Simulation summary

| formula | symmetry | theory | lowest optical phonon at the zone centre (negative if imaginary) [cm⁻¹] |
|---|---|---|---|
| rhombohedral Hf6AlN (hafnium aluminum nitride) | #148 | PET-OMAD-S (machine-learned potential) | 53.40 |
| rhombohedral WSiC2 | #160 | PET-OMat-S (machine-learned potential) | 145.9 |
| tetragonal intermetallic MnFe4Al3 | #123 | DFT-PBEsol | 132.9 |
| tetragonal intermetallic Nb6WRh | #139 | DFT-PBEsol | 125.3 |
| CaLa2Pt2 | P4/mbm | DFT-PBEsol | 53.08 |
| monoclinic Mg4NiO5 (magnesium nickel oxide) | #12 | SevenNet-l3i5+D3(BJ) (machine-learned potential) | 194.3 |
| triclinic intermetallic Ti13Ni2 | #2 | EAM (force field) | 74.97 |
| rhombohedral MgBiO3 (magnesium bismuth oxide) | #148 | MACE-MPA-0 (machine-learned potential) | 89.77 |